Q: What does r2SCAN+rVV10 give for Cl6MgPuTl (P-31c, no. 163)?
A: The density-of-states mass of conduction electrons is 13 m0, the electron effective density of states (Nc) at 300 K is 1.2e+21 cm^-3, the E(next same-spin CB) − E(lowest CB) is 0.00 eV, the opposite-spin CB edge relative to the overall CB minimum is 1.66 eV, the m*_DOS,h is 24 m0 and the 300 K effective density of valence-band states N_V is 2.9e+21 cm^-3.

Q: What does r2SCAN+U+rVV10 give for Br3KTi (P1, no. 1)?
A: The density-of-states mass of conduction electrons is 13 m0, the electron effective density of states (Nc) at 300 K is 1.1e+21 cm^-3, the E(next same-spin CB) − E(lowest CB) is 0.18 eV, the opposite-spin CB edge relative to the overall CB minimum is 0.00 eV, the valence-band hole effective mass is 9.2 m0 and the m*_DOS,h is 13 m0.

Task: estimate the r2SCAN+rVV10 result for BrCl8K2 (P-1, no. 2).
Answer: density-of-states mass of conduction electrons 5.5 m0, electron effective density of states (Nc) at 300 K 3.2e+20 cm^-3, E(next same-spin CB) − E(lowest CB) 2.03 eV, valence-band hole effective mass 4.3 m0, m*_DOS,h 5.6 m0 and 300 K effective density of valence-band states N_V 3.3e+20 cm^-3

Task: estimate the r2SCAN+rVV10 result for C2H5N3O4S2 (P2_12_12_1, no. 19).
Answer: density-of-states mass of conduction electrons 13 m0, electron effective density of states (Nc) at 300 K 1.2e+21 cm^-3, energy difference between the first and second conduction bands 0.00 eV, valence-band hole effective mass 9.5 m0, m*_DOS,h 11 m0 and 300 K effective density of valence-band states N_V 8.9e+20 cm^-3